Simulation summary

We ran r2SCAN on r2SCAN+rVV10 geometries on one CH4 molecule in Si₃₆O₇₅H₆ model of amorphous SiO₂ with a 1:6 OH-to-Si ratio (at one cell's lowest site, centred 3.14 Å from the nearest atom of the undisturbed glass, closest contact H to O 2.69 Å) (remark: not checked against measurements; the glass is a bond-switching model) and found that its binding energy of the dissolved species in the host (free gas as zero, negative if bound) is -0.07 eV.

When a surface O atom (bonded to Ga, and to Si of the adsorbate; 0.2 Å below the adsorbate-free surface's top heavy atom) beside reacted SiH3(NiPr2) (split into C6H16NSi (on Ga and O) and H (on Zn)) on bare a-InGaZnO₄ (coverage 0.86 per nm²) is calculated with r2SCAN+rVV10 (remark: one small patch, and a learned potential made the glass; other products may be lower), the r(O-Ga) is 1.81 Å and the d(O–Si_ads) is 1.60 Å.

When a stack of monoclinic HfO2(001) between TiN(111) electrodes (interface 2) is calculated with r²SCAN (remark: one small model of the interface), the areal density of electrode–oxide Ti-Hf bonds is 3.1 per nm², the avg. Ti-Hf bond length, electrode-to-dielectric bonds is 2.99 Å, the areal density of electrode–oxide Ti-O bonds is 17.6 per nm² and the avg. Ti-O bond length, electrode-to-dielectric bonds is 2.16 Å.

When the aqueous cleavage of the Ta-O bond of TaO(OH)2-OTaO(OH)2 (a cluster model of Ta2O5) by NH3 (3 further explicit waters, etchant at 1 mol/L, a path on which the metal first binds the new group) is calculated with PBE0-D3(BJ)/SMD//B3LYP-D4 (remark: this method missed its lab check; the metal has fewer neighbors than in many solids, so may react far more easily than its film; the metal may hold too few waters; ωB97M-V's barriers on metals are below measured ones; forms with a further bridge, which can be much lower, were left out), the Gibbs energy of activation at 25 °C taken as the largest increase from the reactants or any preceding minimum is 62.6 kJ/mol and the log10 k (Eyring, per bond, k in s⁻¹, 25 °C, 1 M etchant) is 1.8.

We ran r²SCAN on Cl on O's site in amorphous In-Ga-Zn oxide (In:Ga:Zn = 10:1:1) (charge -1, as a chloride ion, with two electrons trapped near it, with Cl bonded to In at 2.48 Å, In at 2.63 Å, In at 2.66 Å) (remark: a learned potential made the glass; in a larger cell the conduction band may take its electrons) and found that its highest harmonic vibrational frequency of the defect atoms (host fixed) is 288 cm^-1 and its QTAIM charge of that Cl atom is -0.65 e.

We ran PBEsol on polar orthorhombic (Pca21) HfO2 with Y on 6.25% of the cation sites, compensating vacancies on 1.56% of the O sites and uncompensated vacancies on 1.56% of the O sites (stress-free, one quasi-random Hf30Y2O62 cell) (remark: not checked against measurements) and found that its mean static relative permittivity at constant strain is 22.5, its average high-frequency dielectric constant ε_∞ is 5.29, its ε_aa(0) at fixed strain, a being the long axis is 19.9, its κ along b (static, fixed strain) is 24.4 and its static relative permittivity ε_r along the polar c-axis at constant strain is 23.2.

We ran r2SCAN+rVV10 on a free-standing Hf₀.₅Zr₀.₅O₂ slab (parent phase: tetragonal P42/nmc, orientation: (101), cation layers: 5) (indexed on a 3.6 × 3.6 × 5.2 Å cell, Hf and Zr in alternate planes, with 1 × (O replaced by 2 F) on each face per 45 Å² cell) (remark: not checked against measurements) and found that its interlayer spacing between cation layers 1 and 2 (numbered from the surface with the higher vacuum level) is 2.944 Å, its interlayer spacing between cation layers 2 and 3 (numbered from the surface with the higher vacuum level) is 2.949 Å, its interlayer spacing between cation layers 3 and 4 (numbered from the surface with the higher vacuum level) is 2.950 Å and its interlayer spacing between cation layers 4 and 5 (numbered from the surface with the higher vacuum level) is 2.940 Å.

We ran r2SCAN-D4//ωB97X-D3(BJ) on the gas-phase dissociation Rh(iPr-amd)(CO)2 → Rh(iPr-amd)(CO) + CO (iPr-amd: N,N'-diisopropylacetamidinato) (remark: not checked against measurements) and found that its BDE(0 K) is 2.52 eV.

When Al/F co-substituted polar orthorhombic ZrO₂, Al at 6.25% of the cation sublattice and F at 3.12% of the anion sublattice (stress-free, one quasi-random Zr30Al2O62F2 cell, uniform polarization reversal with oxygen crossing the cation planes, through Pbcm) is calculated with r²SCAN (remark: not checked against measurements), the polarization reversal barrier is 136.1 meV per formula unit, the energy of the switched state relative to the initial state, with the dopant sites unchanged is 6.4 meV per formula unit and the P_sp (half the switching charge along c) is 73.4 μC/cm2.

When an In atom (bonded to 5 O; 3.55 Å from the defect) at interstitial H (charge -1; as H on metal; nearest metals Zn at 1.6 Å, Zn at 1.7 Å, Zn at 2.7 Å, Zn at 2.7 Å and Zn at 2.8 Å) in amorphous InZnO_x (In/Zn = 1/5) is calculated with LAK on r2SCAN geometries (remark: such values missed their lab check, which had only other elements; a learned potential made the glass; usually not the lowest form at this charge), the ¹¹⁵In NMR quadrupolar coupling parameter C_Q is 197 MHz.

When a C-on-Si substitution in ZrSi₂ in Cmcm (the 4c Si site whose nearest neighbor is Si at 2.60 Å) is calculated with RPBE + defect scattering theory (remark: not checked against measurements), the Δρ_0,avg/c in the dilute limit is 31.5 μΩ cm per at.%.

We ran HSE06-D3(BJ)//r2SCAN+rVV10 on the reaction WF6 → WF5* + F* at a full inhibitor layer of (dimethylamino)trimethylsilane (bound by SiMe3(NMe2) + H* → SiC3H9* + C2H7N; 2.8 per nm²) on OH-terminated amorphous SiO₂ (4.1 OH nm⁻²) (1.45 nm² cell) (remark: not checked against measurements; from a constrained structure, not a true saddle; includes a rearrangement of the surface; one patch of a glass that a learned potential made; the slab has a lower form) and found that its transition-state energy relative to the separated reactants is 0.76 eV, its activation energy E_a referenced to the adsorbed state is 1.15 eV and its change in transition-state energy due to the inhibitor (inhibited − uninhibited, most favorable site on each) is 0.33 eV.